DFT results

- nickel metasilicate (space group C2/c, no. 15), neutral O monovacancy (VO): r2SCAN vacancy-induced change in total magnetic moment 0.00 μB